low-density amorphous InGaZnO4 (4.75 g/cm³), Zn atom (bonded to 4 O at 1.92 to 2.15 Å), quenched structure 7, no defects; r2SCAN (remark: such values missed their lab check; a learned potential made the glass); ⁶⁷Zn quadrupolar coupling constant C_Q 26.9 MHz; η (EFG) 0.85